Relaxed structures from a DFT study of SiMe3(NMe2) adsorbed on α-quartz SiO2(0001) with 9.7 F per nm²

They can include metastable forms and reference structures, such as a clean host or a free molecule. Learned potentials proposed many of the starting structures, and made any amorphous part.

A slab (C5F14H29NO70Si36), relaxed in r2SCAN+rVV10 with the first 56 atoms held:
155
Lattice="12.8783 0 0 -6.4392 11.153 0 0 0 31" pbc="T T F"
O 4.898 0.035 5
H 0.004 0.703 5.009
O 0.299 1.628 5
H 8.283 2.296 5.009
O 8.578 3.221 5
H 3.683 3.89 5.009
O 3.978 4.815 5
H -0.916 5.483 5.009
O -0.621 6.408 5
H 7.363 7.076 5.009
O 7.658 8.001 5
H 2.764 8.669 5.009
O 3.058 9.595 5
H -1.836 10.263 5.009
H 6.634 0.006 5.192
H 2.035 1.599 5.192
H 10.314 3.192 5.192
H 5.714 4.786 5.192
H 1.115 6.379 5.192
H -3.485 7.972 5.192
H 4.794 9.565 5.192
O 7.541 0.274 5.441
O 2.942 1.867 5.441
O -1.658 3.46 5.441
O 6.621 5.053 5.441
O 2.022 6.647 5.441
O -2.578 8.24 5.441
O 5.701 9.833 5.441
Si 4.106 0.968 6.098
Si -0.493 2.562 6.098
Si 7.786 4.155 6.098
Si 3.187 5.748 6.098
Si -1.413 7.341 6.098
Si 6.866 8.935 6.098
Si 2.267 10.528 6.098
O 9.677 0.513 6.697
O 5.077 2.107 6.697
O 0.478 3.7 6.697
O 8.757 5.293 6.697
O 4.157 6.887 6.697
O -0.442 8.48 6.697
O -5.042 10.073 6.697
O -0.869 1.538 7.291
O 7.41 3.131 7.291
O 2.81 4.724 7.291
O -1.789 6.317 7.291
O 6.49 7.911 7.291
O 1.891 9.504 7.291
O -2.709 11.097 7.291
Si 10.744 0.739 7.89
Si 6.144 2.333 7.89
Si 1.545 3.926 7.89
Si -3.054 5.519 7.89
Si 5.224 7.113 7.89
Si 0.625 8.706 7.89
Si -3.974 10.299 7.89
O 6.649 0.929 8.504
O 2.067 2.51 8.45
O 10.26 4.102 8.533
O 5.722 5.709 8.503
O 1.123 7.286 8.471
O -3.462 8.891 8.487
O 4.793 10.474 8.475
O 10.043 1.564 9.097
O 5.433 3.176 9.07
O 0.85 4.754 9.094
O 9.132 6.36 9.081
O 4.519 7.951 9.085
O -0.044 9.546 9.101
O -4.672 11.136 9.082
Si 1.748 1.489 9.66
Si 9.95 3.05 9.725
Si 5.394 4.66 9.693
Si 0.796 6.259 9.673
Si -3.797 7.852 9.675
Si 4.486 9.447 9.68
Si -0.103 11.046 9.708
O 0.273 1.796 10.24
O 4.867 0.134 10.319
O 3.925 4.943 10.3
O -0.672 6.535 10.277
O 7.607 8.104 10.269
O 8.501 3.246 10.411
O 3.049 9.723 10.354
O 2.831 1.697 10.829
O 5.603 9.661 10.825
O 7.446 0.085 10.874
O -1.814 3.241 10.886
O 6.483 4.842 10.871
O 1.876 6.466 10.857
O -2.726 8.034 10.874
Si -0.468 2.562 11.447
Si 4.17 1.045 11.475
Si 3.183 5.757 11.478
Si -1.414 7.323 11.475
Si 6.898 8.941 11.45
Si 2.29 10.53 11.529
Si 7.725 4.086 11.569
O 5.156 2.174 12.003
O -4.983 10.059 12.038
O 0.457 3.715 12.094
O 8.736 5.226 12.137
O 4.147 6.904 12.087
O -0.451 8.446 12.123
O 9.706 0.469 12.232
O -0.776 1.479 12.606
O -1.783 6.272 12.645
O 6.505 7.932 12.649
O 3.716 0.062 12.688
O 2.785 4.758 12.679
O 1.876 9.506 12.709
O 7.284 3.185 12.827
Si 10.984 0.521 13.21
Si 1.592 3.85 13.229
Si -2.989 5.407 13.233
Si 5.289 7.061 13.205
Si 0.687 8.585 13.246
Si -3.892 10.265 13.201
Si 6.012 2.36 13.461
F 5.119 10.229 13.451
F 6.313 0.782 13.607
F 2.117 2.423 13.628
F 5.857 5.653 13.614
F 1.267 7.174 13.63
F -3.283 8.879 13.641
F 10.436 4.002 13.701
F 4.775 3.14 14.144
F 0.98 4.472 14.531
F 9.315 6.099 14.52
F 4.683 7.681 14.51
F -4.611 10.849 14.467
F 10.617 1.024 14.648
H 8.675 2.095 14.553
F 0.093 9.182 14.569
H 7.86 4.287 14.992
H 3.905 0.847 15.247
H 7.901 0.689 15.303
C 8.072 1.759 15.389
N 6.788 2.503 15.35
H 6.223 4.535 15.608
H -1.254 10.823 15.59
C 7.11 3.917 15.685
C 4.6 0.488 16.006
H 8.616 1.969 16.311
H 3.96 3.719 16.399
Si 5.624 1.886 16.654
H 7.518 3.984 16.698
H 4 0.094 16.832
C 4.518 3.271 17.222
H 5.055 4.061 17.75
H 7.267 0.439 17.864
H 3.791 2.848 17.921
C 6.674 1.326 18.093
H 7.35 2.103 18.456
H 6.005 1.07 18.918

A slab (C5F14H29NO70Si36), relaxed in r2SCAN+rVV10 with the first 56 atoms held:
155
Lattice="12.8783 0 0 -6.4392 11.153 0 0 0 31" pbc="T T F"
O 4.898 0.035 5
H 0.004 0.703 5.009
O 0.299 1.628 5
H 8.283 2.296 5.009
O 8.578 3.221 5
H 3.683 3.89 5.009
O 3.978 4.815 5
H -0.916 5.483 5.009
O -0.621 6.408 5
H 7.363 7.076 5.009
O 7.658 8.001 5
H 2.764 8.669 5.009
O 3.058 9.595 5
H -1.836 10.263 5.009
H 6.634 0.006 5.192
H 2.035 1.599 5.192
H 10.314 3.192 5.192
H 5.714 4.786 5.192
H 1.115 6.379 5.192
H -3.485 7.972 5.192
H 4.794 9.565 5.192
O 7.541 0.274 5.441
O 2.942 1.867 5.441
O -1.658 3.46 5.441
O 6.621 5.053 5.441
O 2.022 6.647 5.441
O -2.578 8.24 5.441
O 5.701 9.833 5.441
Si 4.106 0.968 6.098
Si -0.493 2.562 6.098
Si 7.786 4.155 6.098
Si 3.187 5.748 6.098
Si -1.413 7.341 6.098
Si 6.866 8.935 6.098
Si 2.267 10.528 6.098
O 9.677 0.513 6.697
O 5.077 2.107 6.697
O 0.478 3.7 6.697
O 8.757 5.293 6.697
O 4.157 6.887 6.697
O -0.442 8.48 6.697
O -5.042 10.073 6.697
O -0.869 1.538 7.291
O 7.41 3.131 7.291
O 2.81 4.724 7.291
O -1.789 6.317 7.291
O 6.49 7.911 7.291
O 1.891 9.504 7.291
O -2.709 11.097 7.291
Si 10.744 0.739 7.89
Si 6.144 2.333 7.89
Si 1.545 3.926 7.89
Si -3.054 5.519 7.89
Si 5.224 7.113 7.89
Si 0.625 8.706 7.89
Si -3.974 10.299 7.89
O 4.834 10.475 8.438
O 6.593 0.916 8.518
O 2.047 2.53 8.524
O 10.321 4.101 8.477
O 5.724 5.701 8.486
O 1.11 7.291 8.485
O -3.477 8.891 8.499
O 10.056 1.569 9.098
O 5.45 3.17 9.084
O 0.835 4.768 9.081
O 9.148 6.356 9.098
O 4.522 7.949 9.08
O -0.074 9.532 9.094
O -4.681 11.145 9.069
Si 4.502 9.458 9.647
Si 1.72 1.469 9.707
Si 10.004 3.073 9.682
Si 5.394 4.664 9.677
Si 0.796 6.259 9.686
Si -3.797 7.856 9.702
Si -0.162 11.021 9.71
O 3.025 9.78 10.207
O 0.249 1.746 10.312
O 8.537 3.344 10.295
O 3.923 4.915 10.285
O 7.61 8.092 10.31
O 4.823 0.069 10.375
O -0.644 6.532 10.358
O 1.904 6.465 10.844
O 5.576 9.666 10.824
O 7.384 0.068 10.877
O 2.8 1.63 10.9
O -1.787 3.284 10.86
O 6.475 4.853 10.865
O -2.687 8.056 10.867
Si 2.295 10.54 11.424
Si -0.486 2.568 11.489
Si 7.783 4.146 11.477
Si 3.208 5.756 11.462
Si -1.401 7.356 11.525
Si 6.914 9.008 11.463
Si 4.057 0.865 11.567
O 4.198 6.886 12.039
O -4.976 10.143 11.979
O 9.666 0.533 12.075
O 0.496 3.697 12.102
O 8.744 5.276 12.117
O 5.059 2 12.16
O -0.426 8.463 12.203
O 1.995 9.444 12.57
O -0.898 1.582 12.696
O 7.396 3.114 12.655
O 2.823 4.766 12.677
O -1.82 6.355 12.725
O 6.454 8.038 12.685
O -2.783 11.048 12.788
Si 10.78 0.674 13.227
Si 6.222 2.204 13.241
Si 1.616 3.883 13.238
Si 5.291 7.088 13.202
Si 0.833 8.56 13.203
Si -3.011 5.43 13.253
Si -4.08 10.265 13.419
F 1.374 7.124 13.548
F -3.895 8.667 13.532
F 10.455 4.024 13.647
F 5.899 5.699 13.635
F 4.876 10.407 13.639
F 6.835 0.815 13.672
F 2.208 2.499 13.695
F 1.216 0.013 14.107
F 10.144 1.295 14.518
F 5.639 2.85 14.547
F 0.977 4.524 14.517
F 4.579 7.667 14.475
F 9.245 6.022 14.567
F 0.427 9.195 14.578
H -1.743 9.015 14.653
H 4.864 0.305 14.965
H 3.378 1.243 15.236
H 6.382 9.286 15.317
N -3.284 10.284 15.329
C 3.948 0.372 15.546
C -2.367 9.127 15.532
H 7.527 8.002 15.732
H -2.932 8.209 15.672
H 0.662 1.172 16.076
C 7.045 8.913 16.096
H -1.725 9.302 16.396
H 4.222 0.475 16.6
Si -4.597 10.189 16.628
C 1.104 0.712 16.958
H 6.423 8.632 16.951
H 1.837 1.403 17.379
H 0.315 0.59 17.706
H -3.421 8.593 18.163
C -3.758 9.629 18.203
H -2.907 10.253 18.484
H -4.489 9.704 19.013

A slab (C5F14H29NO70Si36), relaxed in r2SCAN+rVV10 with the first 56 atoms held:
155
Lattice="12.8783 0 0 -6.4392 11.153 0 0 0 31" pbc="T T F"
O 4.898 0.035 5
H 0.004 0.703 5.009
O 0.299 1.628 5
H 8.283 2.296 5.009
O 8.578 3.221 5
H 3.683 3.89 5.009
O 3.978 4.815 5
H -0.916 5.483 5.009
O -0.621 6.408 5
H 7.363 7.076 5.009
O 7.658 8.001 5
H 2.764 8.669 5.009
O 3.058 9.595 5
H -1.836 10.263 5.009
H 6.634 0.006 5.192
H 2.035 1.599 5.192
H 10.314 3.192 5.192
H 5.714 4.786 5.192
H 1.115 6.379 5.192
H -3.485 7.972 5.192
H 4.794 9.565 5.192
O 7.541 0.274 5.441
O 2.942 1.867 5.441
O -1.658 3.46 5.441
O 6.621 5.053 5.441
O 2.022 6.647 5.441
O -2.578 8.24 5.441
O 5.701 9.833 5.441
Si 4.106 0.968 6.098
Si -0.493 2.562 6.098
Si 7.786 4.155 6.098
Si 3.187 5.748 6.098
Si -1.413 7.341 6.098
Si 6.866 8.935 6.098
Si 2.267 10.528 6.098
O 9.677 0.513 6.697
O 5.077 2.107 6.697
O 0.478 3.7 6.697
O 8.757 5.293 6.697
O 4.157 6.887 6.697
O -0.442 8.48 6.697
O -5.042 10.073 6.697
O -0.869 1.538 7.291
O 7.41 3.131 7.291
O 2.81 4.724 7.291
O -1.789 6.317 7.291
O 6.49 7.911 7.291
O 1.891 9.504 7.291
O -2.709 11.097 7.291
Si 10.744 0.739 7.89
Si 6.144 2.333 7.89
Si 1.545 3.926 7.89
Si -3.054 5.519 7.89
Si 5.224 7.113 7.89
Si 0.625 8.706 7.89
Si -3.974 10.299 7.89
O 6.64 0.921 8.491
O 2.042 2.516 8.492
O 10.316 4.106 8.49
O 5.72 5.702 8.493
O 1.116 7.293 8.49
O -3.482 8.889 8.497
O 4.81 10.48 8.479
O 10.047 1.572 9.088
O 5.447 3.167 9.086
O 0.843 4.763 9.085
O 9.13 6.356 9.088
O 4.521 7.949 9.081
O -0.071 9.542 9.087
O -4.674 11.137 9.083
Si 1.715 1.478 9.687
Si 9.993 3.069 9.687
Si 5.393 4.662 9.687
Si 0.794 6.258 9.689
Si -3.805 7.85 9.694
Si 4.474 9.446 9.675
Si -0.125 11.038 9.688
O 4.848 0.148 10.303
O 0.249 1.744 10.303
O 8.526 3.328 10.304
O 3.922 4.917 10.295
O -0.665 6.528 10.319
O 7.605 8.105 10.311
O 3.006 9.726 10.274
O 7.401 0.079 10.869
O 2.804 1.669 10.867
O -1.795 3.266 10.864
O 6.478 4.851 10.87
O 1.89 6.452 10.86
O -2.714 8.046 10.872
O 5.556 9.636 10.858
Si 4.109 0.961 11.491
Si -0.486 2.563 11.488
Si 7.787 4.146 11.489
Si 3.197 5.745 11.48
Si -1.408 7.344 11.502
Si 6.864 8.936 11.486
Si 2.279 10.527 11.474
O 9.692 0.503 12.092
O 5.086 2.092 12.102
O 0.491 3.696 12.094
O 8.767 5.278 12.092
O 4.188 6.871 12.068
O -0.437 8.475 12.125
O -5.04 10.08 12.071
O -0.868 1.555 12.688
O 7.406 3.14 12.692
O 2.814 4.745 12.687
O -1.798 6.335 12.7
O 6.478 7.947 12.7
O 1.917 9.493 12.656
O -2.715 11.102 12.685
Si 10.81 0.654 13.241
Si 6.207 2.238 13.248
Si 1.612 3.847 13.242
Si -2.991 5.417 13.24
Si 5.271 7.049 13.249
Si 0.72 8.607 13.238
Si -3.941 10.235 13.239
F 6.778 0.826 13.643
F 2.184 2.438 13.643
F 10.469 4.005 13.62
F 1.275 7.186 13.619
F 4.946 10.399 13.643
F 5.845 5.651 13.684
F -3.41 8.819 13.666
F 10.177 1.279 14.525
F 5.581 2.862 14.536
F 0.98 4.472 14.526
F 9.251 6.014 14.536
F 4.57 7.686 14.49
F 0.154 9.249 14.545
F -4.605 10.919 14.478
H -1.944 10.539 15.432
H 6.932 8.927 15.453
H -1.88 7.988 15.556
H 7.616 7.369 15.937
C 7.173 8.296 16.311
C -2.246 10.515 16.492
C -2.157 8.109 16.612
H 3.574 0.237 16.683
H 6.231 8.04 16.804
N -2.949 9.301 16.824
H 1.17 0.346 16.941
H -2.711 7.217 16.907
H -1.319 10.618 17.075
H -1.225 8.135 17.195
Si -4.539 9.177 17.488
C -5.188 10.891 17.844
H -6.189 10.813 18.277
H 1.877 0.273 18.561
H -4.129 7.164 18.909
C -4.493 8.18 19.074
H 7.387 8.098 19.511
H -3.839 8.648 19.814

A slab (C5F14H29NO70Si36), relaxed in r2SCAN+rVV10 with the first 56 atoms held:
155
Lattice="12.8783 0 0 -6.4392 11.153 0 0 0 31" pbc="T T F"
O 4.898 0.035 5
H 0.004 0.703 5.009
O 0.299 1.628 5
H 8.283 2.296 5.009
O 8.578 3.221 5
H 3.683 3.89 5.009
O 3.978 4.815 5
H -0.916 5.483 5.009
O -0.621 6.408 5
H 7.363 7.076 5.009
O 7.658 8.001 5
H 2.764 8.669 5.009
O 3.058 9.595 5
H -1.836 10.263 5.009
H 6.634 0.006 5.192
H 2.035 1.599 5.192
H 10.314 3.192 5.192
H 5.714 4.786 5.192
H 1.115 6.379 5.192
H -3.485 7.972 5.192
H 4.794 9.565 5.192
O 7.541 0.274 5.441
O 2.942 1.867 5.441
O -1.658 3.46 5.441
O 6.621 5.053 5.441
O 2.022 6.647 5.441
O -2.578 8.24 5.441
O 5.701 9.833 5.441
Si 4.106 0.968 6.098
Si -0.493 2.562 6.098
Si 7.786 4.155 6.098
Si 3.187 5.748 6.098
Si -1.413 7.341 6.098
Si 6.866 8.935 6.098
Si 2.267 10.528 6.098
O 9.677 0.513 6.697
O 5.077 2.107 6.697
O 0.478 3.7 6.697
O 8.757 5.293 6.697
O 4.157 6.887 6.697
O -0.442 8.48 6.697
O -5.042 10.073 6.697
O -0.869 1.538 7.291
O 7.41 3.131 7.291
O 2.81 4.724 7.291
O -1.789 6.317 7.291
O 6.49 7.911 7.291
O 1.891 9.504 7.291
O -2.709 11.097 7.291
Si 10.744 0.739 7.89
Si 6.144 2.333 7.89
Si 1.545 3.926 7.89
Si -3.054 5.519 7.89
Si 5.224 7.113 7.89
Si 0.625 8.706 7.89
Si -3.974 10.299 7.89
O 6.636 0.922 8.494
O 2.04 2.514 8.491
O 10.317 4.104 8.484
O 5.714 5.702 8.496
O 1.123 7.297 8.494
O -3.472 8.887 8.485
O 4.801 10.481 8.491
O 10.039 1.573 9.083
O 5.447 3.171 9.087
O 0.848 4.764 9.084
O 9.131 6.353 9.088
O 4.524 7.95 9.084
O -0.072 9.545 9.087
O -4.671 11.131 9.087
Si 1.71 1.474 9.684
Si 9.987 3.069 9.68
Si 5.391 4.665 9.694
Si 0.799 6.258 9.69
Si -3.798 7.851 9.682
Si 4.474 9.444 9.687
Si -0.124 11.039 9.693
O 4.852 0.152 10.318
O 0.236 1.727 10.285
O 8.522 3.337 10.297
O 3.929 4.925 10.321
O -0.667 6.524 10.304
O 7.61 8.115 10.285
O 3.012 9.712 10.309
O 7.409 0.083 10.867
O 2.795 1.667 10.868
O -1.802 3.262 10.857
O 6.483 4.861 10.871
O 1.887 6.45 10.87
O -2.712 8.045 10.864
O 5.566 9.635 10.864
Si 4.106 0.972 11.496
Si -0.487 2.562 11.467
Si 7.792 4.154 11.487
Si 3.19 5.745 11.505
Si -1.404 7.341 11.489
Si 6.877 8.927 11.476
Si 2.278 10.534 11.494
O 0.504 3.698 12.035
O 9.696 0.511 12.101
O 5.074 2.112 12.105
O 8.772 5.281 12.097
O 4.164 6.879 12.113
O -0.427 8.473 12.098
O -5.02 10.057 12.078
O -0.86 1.57 12.684
O 7.409 3.142 12.684
O 2.799 4.743 12.708
O -1.786 6.331 12.687
O 6.505 7.91 12.669
O 1.89 9.529 12.695
O -2.716 11.123 12.702
Si 10.823 0.665 13.243
Si 6.201 2.257 13.246
Si 1.572 3.857 13.233
Si -2.984 5.429 13.243
Si 0.689 8.629 13.249
Si -3.909 10.198 13.234
Si 5.289 7.047 13.254
F 6.758 0.842 13.649
F 10.466 4.018 13.639
F -3.324 8.789 13.619
F 4.964 10.41 13.636
F 2.114 2.445 13.656
F 5.843 5.64 13.687
F 1.265 7.222 13.656
F 0.848 4.526 14.445
F 10.198 1.287 14.533
F 5.588 2.897 14.533
F 9.267 6.052 14.531
F 4.681 7.742 14.512
F 0.054 9.257 14.53
F -4.559 10.791 14.525
H 2.998 5.769 15.5
H 3.214 1.397 15.823
H 0.748 1.626 15.832
H 4.395 4.878 16.115
C 3.516 5.457 16.411
C 3.221 1.985 16.747
C 0.827 2.247 16.733
H 0.013 2.971 16.713
H 0.217 5.458 16.717
H 4.172 2.519 16.79
N 2.109 2.917 16.772
H 3.872 6.361 16.911
Si 2.364 4.468 17.505
H 3.192 1.279 17.592
H 0.67 1.58 17.596
C 0.729 5.354 17.674
H 0.905 6.36 18.065
H 0.056 4.849 18.369
H 4.12 3.801 19.148
C 3.152 4.304 19.2
H 3.318 5.284 19.655
H 2.517 3.727 19.877
